Q: What does transition-state theory on ωB97M-V//r2SCAN+rVV10 give for the reaction O-H* + HfCl4 → O-HfCl3* + HCl at a full inhibitor layer of dichlorodimethylsilane (bound by SiMe2Cl2 + H* → SiC2H6Cl* + HCl; 2.8 per nm²), less one molecule per cell, on a-SiO2 (4.1 OH/nm²) (1.45 nm² periodic slab, gas held at 10 Pa) (remark: not checked against measurements; one patch of a glass that a learned potential made; the slab has a lower form; with estimated vibrations)?
A: The lg(r_net / s⁻¹) per site, competing pathways excluded, T = 150 °C is 2.3, the lg(r_net / s⁻¹) per site, competing pathways excluded, T = 250 °C is 1.8 and the lg(r_net / s⁻¹) per site, competing pathways excluded, T = 350 °C is 1.4.